| Formula | Space group | System | Theory | Average volume per atom [Å3/atom] |
|---|---|---|---|---|
| tetragonal Sr₂CaZr₃O₉ | P4/mmm | P = 4.5 GPa | rigid-ion Morse (force field) | 13.9 |